{"compound": "Ba4LaO5", "space_group": "I4", "method": "vdW-DF3-opt2", "electronic DOS in a window of about ±0.4 eV centered on the Fermi energy [states/eV per atom]": 0.216}
{"compound": "SnSi3As4S4", "space_group": "P1", "method": "vdW-DF2", "electron effective mass m* [m0]": 0.54}